LiZr3Co3SnBi2 (P3m1)
functional: r2SCAN+rVV10
formation energy per atom: -0.44 eV atom⁻¹

BaCd17Pb (R3m)
functional: DFT-r2SCAN
bulk elastic modulus: 49 GPa

TaNb2N4 (P4/mmm)
functional: DFT-r2SCAN
smallest principal plasma frequency ħω_p: 7.18 eV
second-largest principal plasma energy ħω_p as a fraction of the largest: 0.96
solar absorption efficiency of a flat surface: 36 %
luminous transmittance in daylight (10 nm film): 33 %
plasmonic FOM (−Re ε/Im ε) at 633 nm: 0.00
reflectance at 633 nm: 25 %

Sc3MgNbP5 (P63mc)
functional: DFT-r2SCAN
calculated density: 3.71 g/cm3
formation energy ΔEcp relative to the most competing phases: 99 meV per atom
E_coh: 5.00 eV atom⁻¹
D(EF): 0.25 per eV per atom

LaY3O6 (Ia-3)
functional: MPB, on r2SCAN with the gap of HSE06
lower wavelength bound of a waveguide's anomalous-dispersion regime: 600 nm

BaZnClF3 (Cmc21)
functional: DFT-r2SCAN
mean atomic volume: 17.1 A^3/atom

CrB4O6N (F-43m)
functional: r2SCAN+U
maximum local magnetic moment: 2.38 μ_B
volume magnetization μ0M: 0.00 T
energy by which FM order is favored over the best competing order: -9 meV per magnetic atom

HgIn2Te4 (P-42m), temperature: 600, bands: hse06, carriers: holes, doping: 19
functional: r2SCAN's bands fitted to HSE06's (with spin-orbit coupling)
input bandgap (HSE06+SOC): 1.11 eV

K2MgTe2 (Cmc21)
functional: DD-r2SCANH with spin-orbit coupling
calculated VBM–CBM gap: 3.46 eV

Li15Al2N2 (P3m1)
functional: DFT-r2SCAN
hyperbolic bandwidth: 0.00 eV
CIELAB chroma: 8
color coordinate L*: 98
a*: -4
colour coordinate b*: 7
smallest principal plasma frequency ħω_p: 0.15 eV

CuCrS2 (P21/m)
functional: r2SCAN+rVV10
formation energy per atom: -0.75 eV atom⁻¹

TiTaN2 (P63/mmc)
functional: DFT-PBEsol
mean atomic volume: 9.9 A^3/atom